DFT results

- O10Ta3V [P-4, tetragonal], neutral vacancy on the Ta sublattice (v_Ta) (6-fold site), supercell of 28 atoms: DFT (PBEsol) average outward relaxation of the first-neighbor shell around the defect 0.380 Å, maximum host-atom displacement 1.018 Å
- B1 PbTe, (001)-oriented surface, t_film = 19.7 Å: DFT (PBE) average nearest-neighbor distance 3.120 Å, separation of the film's two opposite outermost atomic planes 16.49 Å, shortest interatomic distance d_min 3.070 Å
- InFeO3 [P63/mmc], Cl substituting for O (4-fold site), 16.7% Cl: DFT-LDA density of electronic states g(E) within roughly 0.4 eV on either side of the Fermi level 0.598 states/eV per atom, spin polarisation in the vicinity of the Fermi level -69.34 %, total spin magnetic moment of the cell 6.354 μB, maximum spin magnetic moment on a single atom 3.520 μB
- Ag6InLiS4 [I222, orthorhombic]: DFT (PBEsol) harmonic average of the effective mass of holes over crystal directions 0.871 m_0